Computed values

1. NiCaSi<sub>2</sub>, (11-20)-cut slab, approximately 8 Å thick, indexed in the ordered unit cell, with Ba on the outermost Ca sites: DFT-PBEsol nearest-neighbor distance averaged over all atoms 2.478 Å, out-of-plane distance between the outermost atoms 6.986 Å, nearest-neighbour separation between a substitutional atom and the host film 3.245 Å
2. (110) In<sub>3</sub>Ag<sub>2</sub> surface [C2/m, monoclinic], thickness t = 9.0 Å: DFT-r2SCAN nearest-neighbor distance averaged over all atoms 2.844 Å, separation of the film's two opposite outermost atomic planes 7.372 Å, minimum nearest-neighbour distance 2.789 Å
3. (100) InAgTi surface [C2/m, monoclinic], thickness t = 7.1 Å: DFT-r2SCAN nearest-neighbor distance averaged over all atoms 2.853 Å, separation of the film's two opposite outermost atomic planes 5.143 Å, minimum nearest-neighbour distance 2.790 Å
4. (010) Sn<sub>5</sub>S<sub>6</sub> surface [C2/m, monoclinic], thickness t = 11.2 Å: DFT-r2SCAN nearest-neighbor distance averaged over all atoms 2.567 Å, separation of the film's two opposite outermost atomic planes 9.496 Å, minimum nearest-neighbour distance 2.425 Å
5. Li3Ba2NbN4 [C2/c], (001) surface, 19.1 Å film: DFT-HSE06 nearest-neighbor distance averaged over all atoms 2.113 Å, separation of the film's two opposite outermost atomic planes 17.96 Å, minimum nearest-neighbour distance 1.850 Å
6. (110) AgYMg<sub>2</sub> surface [F-43m, cubic], thickness t = 9.9 Å: DFT-r2SCAN nearest-neighbor distance averaged over all atoms 2.907 Å, separation of the film's two opposite outermost atomic planes 9.676 Å, minimum nearest-neighbour distance 2.762 Å
7. (110) Ga<sub>3</sub>Mn<sub>2</sub> surface [P4/m, tetragonal], thickness t = 8.5 Å: DFT-r2SCAN nearest-neighbor distance averaged over all atoms 2.623 Å, separation of the film's two opposite outermost atomic planes 8.115 Å, minimum nearest-neighbour distance 2.601 Å
8. (101) Nb<sub>5</sub>S<sub>4</sub> surface [I4/m, tetragonal], thickness t = 12.5 Å: DFT-r2SCAN nearest-neighbor distance averaged over all atoms 2.491 Å, separation of the film's two opposite outermost atomic planes 11.19 Å, minimum nearest-neighbour distance 2.372 Å
9. (11-20) TlAg<sub>2</sub>NaSe<sub>2</sub> surface [P-3m1, trigonal], thickness t = 11.1 Å: DFT-HSE06 nearest-neighbor distance averaged over all atoms 2.792 Å, separation of the film's two opposite outermost atomic planes 9.308 Å, minimum nearest-neighbour distance 2.580 Å
10. (11-20) CdPb<sub>2</sub>STe<sub>2</sub> surface [P-3m1, trigonal], thickness t = 4.3 Å: DFT-HSE06 nearest-neighbor distance averaged over all atoms 2.784 Å, separation of the film's two opposite outermost atomic planes 2.603 Å, minimum nearest-neighbour distance 2.702 Å
11. (100) triclinic WCuO<sub>4</sub> surface [P-1, triclinic], thickness t = 13.9 Å: DFT-r2SCAN (remark: not the ground state) nearest-neighbor distance averaged over all atoms 1.813 Å, separation of the film's two opposite outermost atomic planes 14.20 Å, minimum nearest-neighbour distance 1.720 Å
12. (010) AlBN<sub>2</sub> surface [Pc, monoclinic], thickness t = 16.9 Å: DFT-HSE06 nearest-neighbor distance averaged over all atoms 1.558 Å, separation of the film's two opposite outermost atomic planes 15.12 Å, minimum nearest-neighbour distance 1.451 Å